crystal; case; functional; remark; stable charge state at the VBM of Al₀.₂₅Ga₀.₇₅N [e]; stable defect charge state at E_F = E_C of Al₀.₂₅Ga₀.₇₅N [e]
V_O–F complex near the SiO₂/polar Al₀.₂₅Ga₀.₇₅N interface; 1.0 Å deep in a-SiO₂ beyond interface no. 1 (metal-polar Al₀.₂₅Ga₀.₇₅N(0001)); HSE06; "one site in one model; shallow levels aren't counted"; 1; -1
Ga-on-Al substitution close to the Al₂O₃/Al₀.₂₅Ga₀.₇₅N(0001) heterointerface; a-Al₂O₃/Al₀.₂₅Ga₀.₇₅N(0001̄) N-face, interface 2, 1.2 Å into the a-Al₂O₃, site bonded to 1 N and 4 O; HISS; "one site in one model; shallow levels aren't counted"; 1; 0.00